First-principles data

When Ga on In's site in free-standing monolayer InSe is calculated with HSE06 hybrid DFT (remark: a lower bound, as the guest's own compounds aren't counted; not checked against measurements), the E_form (neutral, In-rich, solid Ga reservoir) is -0.04 eV and the E_form (neutral, Se-rich, solid Ga reservoir) is -1.33 eV. When substitutional P on the B site (P_B) in freestanding monolayer h-BN is calculated with r²SCAN+rVV10 (remark: depends on the cell's size; not checked against measurements), the formation energy when neutral (from black P and α-B) is 3.01 eV. We ran HSE06 hybrid DFT on the In adatom defect in free-standing monolayer WSe₂ (2H phase) (remark: not checked against measurements) and found that its E_f(q = 0), referenced to bulk In is 1.76 eV. We ran rev-vdW-DF2 on interstitial Ni inside the layer in free-standing monolayer 1T-SnS2 (remark: the same atoms are lower as another defect; not checked against measurements) and found that its E_f(q = 0), μ_Ni = μ(fcc Ni) is 1.03 eV.